First-principles data

Nb12Ta3Mo (space group Amm2) by DFT-PBEsol -> volume 17 Å³ per atom
WPd12Sn3 (space group P4/mmm), neutral tungsten-on-tin antisite (W_Sn) (site 2 of 2), 32-atom cell, from the pure elements by r2SCAN+SOC (remark: doubtful: it includes the strain energy of another functional's geometry) -> defect formation energy 3.0 eV
Ca2Ir2GaAl (space group C2/c), ruthenium replacing iridium (Ru_Ir), 1 in 8 by optB88-vdW -> density of states within about 0.4 eV of the Fermi level 0.419 states/eV per atom
RuAl2 (space group Fddd), Cu substituting for Ru, 1 in 8 by hybrid DFT (HSE06) (remark: doubtful: it includes the strain energy of another functional's geometry) -> substitution energy 3.6 eV
Cu2MoWO7 (space group P-1) by DFT-PBEsol (remark: doubtful) -> mean electron mass 2.32 electron masses
RuIr2Co (space group Cm) by DFT-PBEsol (remark: doubtful) -> net moment 0.4 μB per atom
half-Heusler NaCdAs by HISS -> mean electron mass 0.04 electron masses
IrGe4 (space group P3121), Sn substituting for Ir, 1 in 6 by DFT (LDA) -> density of states within about 0.4 eV of the Fermi level 0.302 states/eV per atom
HfAuIn(110) slab (space group I4/mmm), 9.5 Å film by HSE12 -> work function 4.5 eV
RuCo6Rh2 (space group Immm) by DFT-PBEsol -> energy of formation 0.1 eV per atom
Ba2AuCu, (11-20) film, about 9 Å thick, with Hg for the outermost Au by SCAN+rVV10 -> calculated band gap 0.0 eV
Ta8Nb (space group I4/mmm) by hybrid DFT (HSE06) -> density of states within about 0.2 eV of the Fermi level 1.108 states/eV per atom